First-principles data

| compound | space group | case | functional | remark | result |
|---|---|---|---|---|---|
| monoclinic ZrO2 | P21/c | +0.8% biaxial strain in the (010) plane | rev-vdW-DF2 | doubtful | orientationally averaged effective hole mass (harmonic average) 2.507 m₀ |
| GaTe | - | free-standing 2D crystal | LDA | - | average in-plane Young's modulus of the sheet 61.64 N/m |